ωB97M-V/C-PCM//B3LYP-D4 run on reaction Si(OH)3-OTi(OH)3 + OH⁻ (aqueous Si–O cleavage, Ti silicate cluster model), 3 additional explicit water molecules, 1 M etchant, associative mechanism (remark: this method missed its lab check; the change with temperature is unreliable; the metal has fewer neighbors than in many solids, so may react far more easily than its film; the metal may hold too few waters; forms with a further bridge, which can be much lower, were left out) finished: log10 of the Eyring rate per bond in s⁻¹ (80 °C, 1 mol/L of etchant) = -0.2
PBEsol + defect scattering theory run on calcium monosilicide (CaSi) [Cmcm, #63], V_Ca center (remark: not checked against measurements) finished: residual resistivity in the dilute limit (averaged over directions) = 27.7 μΩ cm per at.%